Calculated properties

Ge(001) 2×1 surface without co-adsorbates, reaction SnH2* → Sn* + H2(g) (elimination from an adsorbed fragment; the group's H leaves with one of its own H atoms) bridging the two atoms of one dimer (Ge and Ge), periodic surface cell, 2.56 nm² by HSE06-D3(BJ)//r2SCAN+rVV10 (remark: not checked against measurements; the surface rearranged as it relaxed) -> reaction energy including product desorption 0.16 eV, surface reaction energy excluding product desorption 0.06 eV, desorption energy of the volatile product 0.10 eV
amorphous mixed oxide of indium, gallium and zinc in the atomic proportions 2:1:2, O atom (bonded to 3 In and 1 Ga; 2.98 Å from the defect) at interstitial H (charge -1; as H on metal; nearest metals Zn at 1.6 Å, Ga at 1.8 Å, In at 2.8 Å, In at 3.1 Å and In at 3.3 Å) by HSE06 on r2SCAN geometries (remark: such values missed their lab check; a learned potential made the glass; usually not the lowest form at this charge) -> electric quadrupole coupling constant C_Q of the O-17 nucleus 4.50 MHz
a-Si$_3$N$_4$ with NH$_2$ and NH surface densities of 4.3 and 4.3 nm⁻², band of the antisymmetric C-H stretch of CH3 bonded to Si (6 modes per cell) at the reacting site after the step N-H* + SiMe3(NMe2) → N-SiMe3* + HNMe2, supercell cross-section 1.2 nm² by rev-vdW-DF2 (remark: not checked against measurements; one small patch, and a learned potential made the glass; the product may have lower forms) -> integrated IR absorption intensity per cell, polarised along the surface normal 32 km/mol
monoclinic HfO$_2$, calcium-on-hafnium substitution paired with a niobium-on-hafnium substitution (CaHf–NbHf), global-minimum configuration found for each charge state by r²SCAN (remark: the pair may not be bound; the supercell may bias an open shell's anisotropy; not checked against measurements) -> minimum eigenvalue of the elastic dipole tensor P(q = -3), electron chemical potential at the VBM (positive for a defect that expands the host) 9.7 eV, elastic dipole tensor, middle principal component, q = -3, E$_F$ at VBM, positive if the defect expands the lattice 12.0 eV, largest principal value of the elastic dipole tensor in charge state -3 with the Fermi level at the VBM (positive for lattice expansion) 24.1 eV
bare Mo(110) surface, band of the bend of SiH bonded to four Mo (2 modes per cell) at the reacting site after the step SiH2* → SiH* + H* (earlier: SiH4 dissociates at its bond to H, then the fragment gives H to the face), supercell cross-section 1.1 nm² by r2SCAN+rVV10 (remark: such values missed their lab check in r2SCAN+rVV10; the product may have lower forms) -> harmonic frequency ω of the band's lowest-frequency mode 462 cm⁻¹, ω$_{harm}$ (highest mode of the band) 476 cm⁻¹
amorphous mixed oxide of indium, gallium and zinc in the atomic proportions 1:1:2, Zn atom (bonded to 4 O; to 3 O without the defect; 3.61 Å from the defect) at an O vacancy with one H 3.7 Å away (charge -1; as H on metal; the missing O was bonded to 2 Ga and 1 Zn; the metals nearest to the vacant site are Zn at 1.4 Å, In at 1.9 Å, Zn at 2.3 Å, Ga at 3.0 Å and Zn at 3.3 Å) by r²SCAN (remark: such values missed their lab check; a learned potential made the glass; metals trap two of the electrons, and in HSE06 such forms are almost never as stable as charge +1) -> ⁶⁷Zn NMR quadrupolar coupling parameter C_Q 28.4 MHz, EFG asymmetry parameter η 0.18
the reaction CCCHCCF* → CCCHCC* + F* on Al/Cu-terminated θ-CuAl2(101) by harmonic transition-state theory on r2SCAN+rVV10//rev-vdW-DF2 (remark: the same calculation in rev-vdW-DF2 missed its lab check on barriers) -> log10(k$_f$/s⁻¹) at 200 °C 7.6, log10(k$_f$/s⁻¹) at 300 °C 8.5, log10(k$_f$/s⁻¹) at 400 °C 9.1, 300 °C reverse rate constant per site at unit coverages, log10(k/s⁻¹) -8.8
the gas-phase dissociation ZrF4(NCMe) → ZrF4 + MeCN, NCMe: acetonitrile by CCSD(T)//ωB97X-D3(BJ) (remark: not checked against measurements) -> bond dissociation energy at 0 K 0.77 eV
substitutional V on the W site in amorphous W$_4$N, averaged over sites by RPBE on r2SCAN geometries (remark: not checked against measurements; a learned potential made the glass) -> E$_{sub}$ with μ_V and μ_W set to the bulk elements -0.58 eV
bare WC(0001), ending in W, ordered monolayer of the thiol C8H18S (R-SH → RS* + ½ H2, R = octyl), 5.47 molecules per nm², 2 per cell by rev-vdW-DF2 (remark: this kind of calculation missed its lab check) -> monolayer thickness d between the uppermost atoms of the uncoated substrate and of the molecules, neglecting H 11.1 Å
InGaZnO4 (P2/m), Rh on Ga's site, Ga and Zn ordered in rows, charge -1, spin 1/2, about Cs symmetry, nucleus: In with 6 O at 2.15 to 2.23 Å, 3.63 Å from the atom with the most spin, mean of 2 alike by HSE06 (remark: the isotropic part lacks core polarization) -> principal ¹¹⁵In hyperfine coupling constant of smallest magnitude -4.34 MHz, indium-115 hyperfine tensor eigenvalue with the second-largest absolute value -5.14 MHz, largest-magnitude principal value of the ¹¹⁵In hyperfine tensor -5.27 MHz
Pca2₁ ZrO$_2$ with Sr on 3.12% and Nb on 6.25% of the cation sites, fully relaxed, single Zr$_{29}$Nb$_2$SrO$_{64}$ SQS by HSE06 (remark: not checked against measurements) -> B$_H$ 191 GPa, arithmetic mean of the Voigt and Reuss shear moduli 102 GPa
(001)Ge/GeO$_2$ structure, Ge atom (bonded to 2 O at 1.75 to 2.04 Å and 2 Ge at 2.43 to 2.45 Å; 2.5 Å from the defect's centre; 1.0 Å into the Ge from the interface) at interstitial H (charge +1; 0.1 Å into the amorphous GeO2 from the interface) in a stack by HSE06 ΔSCF (remark: atoms' shifts narrowly missed their lab check; one small model of the interface) -> Ge 2p binding energy minus its mean over interior atoms of the germanium without the defect 1.63 eV
fluorinated anatase TiO$_2$(101) at 10.3 F/nm², reaction Ti* + 4 F* + HCOOH(g) → Ti vacancy + TiF3(HCOO)(g) + HF(g) at a top Ti atom (originally bonded to 4 O and 2 F), 1.16 nm^2 surface supercell by HSE06-D3(BJ)//r2SCAN+rVV10 (remark: r2SCAN+rVV10 missed its lab check on which materials etch) -> overall reaction energy per atom removed 4.07 eV
hexagonal Pd2 Si1 (P$\bar{6}$2m, hexagonal), sodium diffusion via vacancies, substitutional on the Pd site, paired with a Pd vacancy, chemical potentials limited by the elemental phases or spontaneous vacancy formation, competing compounds neglected by r²SCAN (remark: this method missed its lab check; diffusion in real samples may be far faster) -> Q with thermal equilibrium vacancies (Pd-rich limit) 2.64 eV, Q with thermal equilibrium vacancies (Si-rich limit) 1.60 eV
amorphous mixed oxide of indium, gallium and zinc in the atomic proportions 1:4:1, Ga atom (bonded to 4 O at 1.81 to 1.88 Å) (the higher in coupling of 2 such), quenched, defect-free, sample ID 4 by HSE06 on r2SCAN geometries (remark: such values missed their lab check; a learned potential made the glass) -> nuclear quadrupole coupling constant C_Q of ⁷¹Ga 24.2 MHz
pristine Ir(111), ordered monolayer of the amine C4H11N (R-NH2 → RNH2*, R = butyl) by BEEF-vdW on rev-vdW-DF2 geometries (remark: not checked against measurements; a thicker slab probably binds a little more strongly; a small difference, which magnifies errors) -> reaction energy per additional molecule as coverage goes from 3.93 to 4.49 nm⁻² (negative if favourable) -0.7 eV, reaction energy per additional molecule as coverage goes from 4.49 to 5.24 nm⁻² (negative if favourable) -0.3 eV
α-Al$_2$O$_3$, hafnium-on-aluminum substitution paired with a hafnium-on-aluminum substitution (HfAl–HfAl), spin-1/2 center with charge -1 and approximate inversion symmetry (C$_i$) by r2SCAN on HSE06 geometries -> N↑ − N↓ summed over all Al atoms 0.04 electrons, N↑ − N↓ summed over all Hf atoms 0.63 electrons, N↑ − N↓ summed over all O atoms 0.33 electrons
surface reaction SiH$_4$* + Br* → SiH$_3$* + HBr* on ScSi(010) (setting c < a < b) with a mixed Sc/Si surface termination by harmonic transition-state theory on r2SCAN+rVV10//rev-vdW-DF2 (remark: the same calculation in rev-vdW-DF2 missed its lab check on barriers) -> log10 of the forward rate constant in site⁻¹ s⁻¹ at 200 °C and unit coverages -13.8, log10 of the forward rate constant in site⁻¹ s⁻¹ at 300 °C and unit coverages -9.1, log10 of the forward rate constant in site⁻¹ s⁻¹ at 400 °C and unit coverages -5.8, 300 °C reverse rate constant per site at unit coverages, log10(k/s⁻¹) 12.2
cubic Ba1 O3 Zr1(110) surface (Pm$\bar{3}$m, cubic), cubic perovskite structure, 17.8 Å slab, with a stepped cut in a cell of 5.95 × 8.41 Å, for the outermost O atom by r²SCAN -> Bader charge -1.32 e, shortest oxygen-zirconium distance 1.92 Å
the reaction SiH2Cl2* → SiH2Cl* + Cl* on Ru/Si-terminated CsCl-type RuSi(110) precovered with 14.4 Si per nm², 0.97 nm² cell by harmonic transition-state theory on optB88-vdW//rev-vdW-DF2 (remark: the same calculation in rev-vdW-DF2 missed its lab check on clean surfaces' barriers; the surface itself rearranges) -> 300 °C reverse rate constant per site at unit coverages, log10(k/s⁻¹) -1.6
the aqueous cleavage of the Si-Si bond of SiH2(NH2)-SiH3 (a cluster model of silicon-rich nitride) by HF, 3 further explicit waters, etchant at 1 mol/L, associative path by r2SCAN-D4/SMD//B3LYP-D4 (remark: this method missed its lab check) -> Gibbs free energy of the product complex relative to the separated reactants at 25 °C -137.2 kJ mol⁻¹
non-crystalline Ga-Zn oxide of metal composition Ga:Zn = 1:2, O atom (bonded to 1 Ga and 2 Zn; 3.36 Å from the defect) at an O vacancy holding one H (charge -1; as H on metal; the missing O was bonded to 2 Ga and 1 Zn; nearest metals Zn at 1.8 Å, Ga at 1.9 Å, Ga at 2.1 Å, Zn at 2.7 Å and Ga at 3.4 Å) by LAK on r2SCAN geometries (remark: such values missed their lab check; a learned potential made the glass; metals trap two of the electrons, and in HSE06 such forms are almost never as stable as charge +1) -> electric quadrupole coupling constant C_Q of the O-17 nucleus 4.94 MHz
clean TiN(100), surface N atom (bonded to 5 Ti, and to Mo of the adsorbate; level with the adsorbate-free surface's top heavy atom) beside intact adsorbed MoOCl4, surface concentration Γ = 0.86 nm⁻² by PBEsol ΔSCF on r2SCAN+rVV10 geometries (remark: its lab check passed, but had no case like this; partly dissociated, with a bond stretched by over 18%; may be in another magnetic state) -> N 1s binding energy (referenced to the Fermi level, calibrated to one measured line) 397.48 eV, E$_B$(N 1s) − E$_B$(substrate N 1s) 0.04 eV